monoclinic Nb2V2C3 [C2/m] | r2SCAN | unscreened plasma energy of free electrons 4.20 eV | least unscreened plasma energy over polarisations 3.62 eV | lowest plasmon 23.09 eV | sunlight absorbed by an opaque piece 44 % | daylight through a 10 nm film 23 % | width of hyperbolic range 0.00 eV
tetragonal EuNiAl4Si2 [P4/mmm] | r2SCAN | unscreened plasma energy of free electrons 3.48 eV | least unscreened plasma energy over polarisations 3.09 eV | lowest plasmon 15.70 eV | sunlight absorbed by an opaque piece 46 % | daylight through a 10 nm film 19 % | width of hyperbolic range 0.00 eV
monoclinic Y4Pd3Pt [Pm] | r2SCAN | unscreened plasma energy of free electrons 3.69 eV | least unscreened plasma energy over polarisations 3.05 eV | lowest plasmon 11.37 eV | plasmonic quality −ε1/ε2 at 633 nm 0.13 | sunlight absorbed by an opaque piece 44 % | daylight through a 10 nm film 33 %
orthorhombic Sr3Ag4In4 [Immm] | r2SCAN | unscreened plasma energy of free electrons 4.58 eV | least unscreened plasma energy over polarisations 3.55 eV | lowest plasmon 10.12 eV | plasmonic quality −ε1/ε2 at 633 nm 1.7 | sunlight absorbed by an opaque piece 28 % | daylight through a 10 nm film 49 %
orthorhombic BaGa2Ge2 [Cmcm] | r2SCAN | unscreened plasma energy of free electrons 2.18 eV | least unscreened plasma energy over polarisations 1.77 eV | lowest plasmon 12.34 eV | sunlight absorbed by an opaque piece 48 % | daylight through a 10 nm film 15 % | width of hyperbolic range 0.00 eV
hexagonal FeB4 [P63/mmc] | r2SCAN | unscreened plasma energy of free electrons 4.23 eV | least unscreened plasma energy over polarisations 3.93 eV | interband onset 0.58 eV | sunlight absorbed by an opaque piece 51 % | daylight through a 10 nm film 26 % | width of hyperbolic range 0.00 eV
trigonal LaZrNi2P2 [P-3m1] | r2SCAN | unscreened plasma energy of free electrons 3.42 eV | least unscreened plasma energy over polarisations 2.56 eV | lowest plasmon 15.68 eV | sunlight absorbed by an opaque piece 54 % | daylight through a 10 nm film 34 % | width of hyperbolic range 0.00 eV
cubic Mo3PtGaN [P213] | r2SCAN | unscreened plasma energy of free electrons 1.10 eV | lowest plasmon 23.42 eV | sunlight absorbed by an opaque piece 39 % | daylight through a 10 nm film 16 % | mean interband ε2 from 800 to 2500 nm 56
tetragonal LaZn11 [I41/amd] | r2SCAN | unscreened plasma energy of free electrons 3.71 eV | least unscreened plasma energy over polarisations 3.52 eV | lowest plasmon 12.34 eV | plasmonic quality −ε1/ε2 at 633 nm 0.21 | sunlight absorbed by an opaque piece 32 % | daylight through a 10 nm film 10 %
TaPt2 [Cmcm] | r2SCAN | unscreened plasma energy of free electrons 4.36 eV | least unscreened plasma energy over polarisations 3.89 eV | lowest plasmon 12.25 eV | sunlight absorbed by an opaque piece 52 % | daylight through a 10 nm film 19 % | width of hyperbolic range 0.00 eV
SrZrNi2As2 [P63/mmc] | r2SCAN | unscreened plasma energy of free electrons 3.13 eV | least unscreened plasma energy over polarisations 0.91 eV | lowest plasmon 15.58 eV | sunlight absorbed by an opaque piece 54 % | daylight through a 10 nm film 35 % | width of hyperbolic range 0.21 eV
rhombohedral Ni3Zn4 [R-3m] | r2SCAN | unscreened plasma energy of free electrons 5.88 eV | least unscreened plasma energy over polarisations 5.59 eV | lowest plasmon 13.66 eV | plasmonic quality −ε1/ε2 at 633 nm 0.59 | sunlight absorbed by an opaque piece 34 % | daylight through a 10 nm film 37 %
cubic In7Sb [Fm-3m] | r2SCAN | unscreened plasma energy of free electrons 6.85 eV | lowest plasmon 11.45 eV | plasmonic quality −ε1/ε2 at 633 nm 1.6 | sunlight absorbed by an opaque piece 14 % | daylight through a 10 nm film 13 % | mean interband ε2 from 800 to 2500 nm 94
trigonal Ti10GeSb6 [P-31m] | r2SCAN | unscreened plasma energy of free electrons 1.95 eV | least unscreened plasma energy over polarisations 1.73 eV | lowest plasmon 17.91 eV | sunlight absorbed by an opaque piece 46 % | daylight through a 10 nm film 30 % | width of hyperbolic range 0.00 eV
tetragonal Pt6CuGa2 [P42/mnm] | r2SCAN | unscreened plasma energy of free electrons 4.12 eV | least unscreened plasma energy over polarisations 3.91 eV | plasmonic quality −ε1/ε2 at 633 nm 0.42 | sunlight absorbed by an opaque piece 35 % | daylight through a 10 nm film 23 % | width of hyperbolic range 0.00 eV
tetragonal Ba2NiIr3Sn4 [P-4m2] | r2SCAN | unscreened plasma energy of free electrons 3.48 eV | least unscreened plasma energy over polarisations 1.73 eV | lowest plasmon 11.79 eV | plasmonic quality −ε1/ε2 at 633 nm 0.26 | sunlight absorbed by an opaque piece 41 % | daylight through a 10 nm film 33 %
tetragonal Nb2MnCo9 [P4/mmm] | r2SCAN | unscreened plasma energy of free electrons 3.25 eV | least unscreened plasma energy over polarisations 2.77 eV | lowest plasmon 15.77 eV | sunlight absorbed by an opaque piece 37 % | daylight through a 10 nm film 12 % | width of hyperbolic range 0.00 eV
hexagonal HfTa6Sn6 [P6/mmm] | r2SCAN | unscreened plasma energy of free electrons 2.91 eV | least unscreened plasma energy over polarisations 2.53 eV | lowest plasmon 17.93 eV | sunlight absorbed by an opaque piece 45 % | daylight through a 10 nm film 23 % | width of hyperbolic range 0.00 eV
Cu2AuAl [Pmmn] | r2SCAN | unscreened plasma energy of free electrons 7.49 eV | least unscreened plasma energy over polarisations 6.69 eV | lowest plasmon 14.57 eV | plasmonic quality −ε1/ε2 at 633 nm 1.9 | sunlight absorbed by an opaque piece 26 % | daylight through a 10 nm film 46 %
tetragonal CaPd4As2 [P42/mnm] | r2SCAN | unscreened plasma energy of free electrons 3.65 eV | least unscreened plasma energy over polarisations 3.27 eV | lowest plasmon 12.24 eV | plasmonic quality −ε1/ε2 at 633 nm 0.46 | sunlight absorbed by an opaque piece 38 % | daylight through a 10 nm film 35 %
LaCu4Al2 [I4/mmm] | r2SCAN | unscreened plasma energy of free electrons 4.78 eV | least unscreened plasma energy over polarisations 4.53 eV | lowest plasmon 13.77 eV | plasmonic quality −ε1/ε2 at 633 nm 0.02 | sunlight absorbed by an opaque piece 39 % | daylight through a 10 nm film 19 %
monoclinic IrPt2Ge4 [C2/m] | r2SCAN | unscreened plasma energy of free electrons 3.79 eV | least unscreened plasma energy over polarisations 2.30 eV | lowest plasmon 19.75 eV | sunlight absorbed by an opaque piece 45 % | daylight through a 10 nm film 24 % | width of hyperbolic range 0.00 eV
monoclinic Y6PSe5 [C2/m] | r2SCAN | unscreened plasma energy of free electrons 3.51 eV | least unscreened plasma energy over polarisations 3.00 eV | lowest plasmon 16.84 eV | plasmonic quality −ε1/ε2 at 633 nm 1.2 | sunlight absorbed by an opaque piece 43 % | daylight through a 10 nm film 76 %
trigonal TiSnNbO6 [P-31c] | r2SCAN+U | unscreened plasma energy of free electrons 2.66 eV | least unscreened plasma energy over polarisations 2.46 eV | lowest plasmon 1.47 eV | width of clear window above plasmon 0.00 eV | sunlight absorbed by an opaque piece 73 % | daylight through a 10 nm film 88 %
monoclinic Y4GaI5 [C2/m] | r2SCAN+rVV10 | unscreened plasma energy of free electrons 2.13 eV | least unscreened plasma energy over polarisations 1.06 eV | lowest plasmon 15.32 eV | sunlight absorbed by an opaque piece 71 % | daylight through a 10 nm film 62 % | width of hyperbolic range 0.52 eV
rhombohedral Ba2Pd6AlB [R-3m] | r2SCAN | unscreened plasma energy of free electrons 3.27 eV | least unscreened plasma energy over polarisations 2.62 eV | lowest plasmon 11.06 eV | sunlight absorbed by an opaque piece 48 % | daylight through a 10 nm film 29 % | width of hyperbolic range 0.00 eV
tetragonal Sr4SbAs2 [I-42d] | r2SCAN+rVV10 | unscreened plasma energy of free electrons 1.66 eV | lowest plasmon 12.64 eV | sunlight absorbed by an opaque piece 71 % | daylight through a 10 nm film 78 % | width of hyperbolic range 0.00 eV | mean interband ε2 from 800 to 2500 nm 7.1
tetragonal TlSr4Al2O9 [I4/mmm] | r2SCAN | unscreened plasma energy of free electrons 1.79 eV | least unscreened plasma energy over polarisations 0.05 eV | lowest plasmon 1.18 eV | width of clear window above plasmon 0.67 eV | sunlight absorbed by an opaque piece 84 % | daylight through a 10 nm film 89 %
orthorhombic HfPd5 [Cmmm] | r2SCAN | unscreened plasma energy of free electrons 4.31 eV | least unscreened plasma energy over polarisations 3.94 eV | lowest plasmon 9.24 eV | sunlight absorbed by an opaque piece 42 % | daylight through a 10 nm film 17 % | width of hyperbolic range 0.00 eV
orthorhombic BaCu4Ge2 [Cmmm] | r2SCAN | unscreened plasma energy of free electrons 5.38 eV | least unscreened plasma energy over polarisations 4.86 eV | lowest plasmon 12.19 eV | plasmonic quality −ε1/ε2 at 633 nm 0.20 | sunlight absorbed by an opaque piece 41 % | daylight through a 10 nm film 34 %
orthorhombic Sc2ZrPdCu2Al3 [Amm2] | r2SCAN | unscreened plasma energy of free electrons 3.49 eV | least unscreened plasma energy over polarisations 3.16 eV | lowest plasmon 14.90 eV | plasmonic quality −ε1/ε2 at 633 nm 0.03 | sunlight absorbed by an opaque piece 43 % | daylight through a 10 nm film 27 %
tetragonal Y5PdZn4 [P4/mmm] | r2SCAN | unscreened plasma energy of free electrons 3.75 eV | least unscreened plasma energy over polarisations 2.98 eV | lowest plasmon 12.28 eV | plasmonic quality −ε1/ε2 at 633 nm 0.04 | sunlight absorbed by an opaque piece 46 % | daylight through a 10 nm film 32 %